Simulation summary

According to transition-state theory on r²SCAN+rVV10, the etch step (*Si)3Si• + IF5(g) → (*Si)3SiF + IF4(g) (the dangling bond taking F from IF5) on Si(111) capped by a monolayer of F, one on each topmost Si (A = 1.15 nm² per surface cell) (remark: this method missed its lab check on barriers; semilocal DFT tends to lower or remove radicals' barriers) has a log10 of the rate of crossing the barrier in s⁻¹ (from the gas at 1 Torr, per free site, 250 °C) of 3.9, a log10 of the rate of crossing the barrier in s⁻¹ (from the gas at 1 Torr, per free site, 600 °C) of 3.3, a log10 of the rate constant of crossing the barrier in s⁻¹ (from the adsorbed state, 25 °C) of 10.8, a log10 of the rate constant of crossing the barrier in s⁻¹ (from the adsorbed state, 250 °C) of 11.7 and a log10 of the rate constant of crossing the barrier in s⁻¹ (from the adsorbed state, 600 °C) of 12.2.